DFT results

Formula	Space group	Case	Functional	Remark	Result	measured
HfZrTa<sub>2</sub>Si<sub>2</sub>	Fmm2	-	DFT (LDA)	-	density of states N(E) averaged over approximately E<sub>F</sub> ± 0.2 eV 0.519 states/eV per atom	-
BaCaCu2P2	P-3m1	-	DFT-r2SCAN	-	density of states N(E) averaged over approximately E<sub>F</sub> ± 0.2 eV 0.150 states/eV per atom	-
stannite Cu2ZnSiTe4	I-42m	at 6 GPa	DFT-HSE06	-	computed energy band gap 1.2 eV	Cu2ZnSiTe4 (stannite, I-42m) at ambient pressure: band gap 1.47 eV (300 K, direct)
TaWSSe<sub>3</sub>	P3m1	-	optB88-vdW	without LO-TO splitting	highest-frequency Γ mode without LO–TO splitting 360 1/cm	-
CaN2Cl2	C2/m	+2.4% biaxial strain in the (001) plane	HSE06+D3	-	computed direct band gap 7.194 eV; E(ε) − E(0) 2.747 meV/atom; average in-plane stress (σ<sub>xx</sub> + σ<sub>yy</sub>)/2 (tensile > 0) 0.798 GPa	-
Sr<sub>2</sub>ZnNBi	P2<sub>1</sub>/m	-	PET-OMAD-S+D3(BJ) (machine-learned potential)	-	lowest ω<sub>opt</sub>(Γ) (< 0 if imaginary) 43.87 1/cm; directionally averaged lattice thermal conductivity κ<sub>L</sub> at 300 K 2.165 W/m·K; mean phonon thermal conductivity κ<sub>ph</sub> at 300 K, excluding phonon-isotope scattering 2.175 W/m·K	-
LiC<sub>2</sub>HO<sub>2</sub>	P-1	uniaxial strain ε = -1.5% along [100]	HISS	-	computed energy band gap 4.9 eV	-
Nb<sub>2</sub>Ru<sub>6</sub>B	Fm-3m	-	DFT-HSE06	-	lowest ω<sub>opt</sub>(Γ) (< 0 if imaginary) 115.8 1/cm	-
Pb<sub>4</sub>SnS<sub>4</sub>Se	R-3m	biaxially strained by -2% in the (0001) plane	DFT-PBEsol	without LO-TO splitting	highest-frequency Γ mode without LO–TO splitting 234 1/cm	-
Ta4CoSi	I422	+1.6% uniaxial strain along [110]	DFT-HSE06	without LO-TO splitting	highest-frequency Γ mode without LO–TO splitting 435 1/cm	-
Ba<sub>2</sub>Zn<sub>4</sub>Al<sub>2</sub>SiGe	Amm2	-	vdW-DF3-opt2	-	E<sub>f</sub> -0.3 eV/atom	-
Ag<sub>2</sub>CuSbTe<sub>4</sub>	I-42m	-	r2SCAN+rVV10	-	atomic volume 31 Å³ per atom	-
Ga<sub>3</sub>AlSeTe<sub>3</sub>S<sub>2</sub>	Cm	-	DFT-PBEsol	-	E<sub>f</sub> -0.5 eV/atom	-
Fr<sub>3</sub>CsPt<sub>2</sub>H<sub>4</sub>	Amm2	-	DFT-PBEsol	-	computed energy band gap 1.3 eV	-
InAsS	P21/m	-	DFT-r2SCAN	-	computed energy band gap 0.0 eV	-
Mg<sub>3</sub>ZnGe<sub>4</sub>As<sub>8</sub>	P1	-	DFT-PBEsol	-	atomic volume 24 Å³ per atom	-